orthorhombic Hf₃PdO (space group Cmcm) was studied in GGA-PBEsol, where its heat of formation equals -1.39 eV atom⁻¹.
rhombohedral CsFeF₆ (space group R3̄) was studied in MS1, where its heat of formation equals -2.17 eV atom⁻¹.
Within GGA-PBEsol, GdNbSe4 (space group C2/c) is found to have a heat of formation of -1.11 eV atom⁻¹.
Within PET-OMat-S (machine-learned potential), trigonal PtCoCu₂Al₆ (space group P3m1) is found to have a heat of formation of -0.50 eV atom⁻¹.
Within DFT-LDA, tetragonal ZrAg₅ (space group P4/mmm) is found to have a heat of formation of -0.03 eV atom⁻¹.
rhombohedral Ga₇Bi₃As₂Sb₂ (space group R3m) was studied in GGA-PBEsol, where its heat of formation equals -0.06 eV atom⁻¹.
Within HSE, rhombohedral W₆AgSe₈ (space group R3̄) is found to have a heat of formation of -0.32 eV atom⁻¹.
Within r²SCAN, trigonal ordered Be₂ZnSe₂.₅Te₀.₅ (space group P3m1) is found to have a heat of formation of -0.79 eV atom⁻¹.
orthorhombic Mn₅Co₆Cd (space group Cmmm) was studied in GGA-PBEsol, where its heat of formation equals 0.10 eV atom⁻¹.
orthorhombic LaPtSnSi (space group Cmcm) was studied in r²SCAN+SOC (remark: doubtful: it includes the strain energy of another functional's geometry), where its heat of formation equals -1.05 eV atom⁻¹.
tetragonal Mg₂CuAlTe₄ (space group I4̄2m) was studied in GGA-PBEsol, where its heat of formation equals -0.53 eV atom⁻¹.
Within DFT-LDA, cubic YTiH₆ (space group Fm3̄m) is found to have a heat of formation of -0.14 eV atom⁻¹.
rhombohedral Ca₃SO₆ (space group R3̄) was studied in MACE-MPA-0 (machine-learned potential), where its heat of formation equals -2.36 eV atom⁻¹.
cubic Pb₂ErSbO₆ (space group Fm3̄m) was studied in mBEEF, where its heat of formation equals -1.90 eV atom⁻¹.
rhombohedral Y₃Ni₃Zn₂N₂ (space group R3̄m) was studied in PET-OMat-S (machine-learned potential), where its heat of formation equals -0.41 eV atom⁻¹.
tetragonal Hf₄TaN₄ (space group I4/m) was studied in PET-MAD-S 1.6 (machine-learned potential), where its heat of formation equals -1.65 eV atom⁻¹.